Calculated properties

AlGa2BN4 (space group P3m1), at 6 GPa / PBEsol / volume 9.5 Å³/atom
Ge3Si5 (space group Amm2), -2.4% uniaxial strain along [010] / GFN1-xTB (tight binding) / volume 22.6 Å³/atom
Cs2Au2I3Cl3 (space group Fmm2), -2.4% uniaxial strain along [001] / PBE0@PBE / calculated smallest direct gap 1.942 eV
La2CrFeO6 (space group R-3) / PBEsol (remark: doubtful) / volume 10.9 Å³/atom
Zn2SSe (space group F-43m) / PBE / density 4.603 g/cm³ / mean distance to the nearest neighbour 2.395 Å / lattice constant a 11.18 Å
Ge3Si7 (space group Imm2), +1.6% biaxial strain in the (001) plane / PBEsol / energy relative to the unstrained cell 5.070 meV/atom / mean in-plane stress, positive in tension 2.394 GPa
Pd6GeSi2 (space group P-6), -1% uniaxial strain parallel to [0001] / SCAN / calculated band gap 0.00 eV
ordered W0.5Mo0.5S2, atomically thin sheet, +1% in-plane uniaxial strain perpendicular to the shortest lattice vector / HSE06 / electron affinity 3.92 eV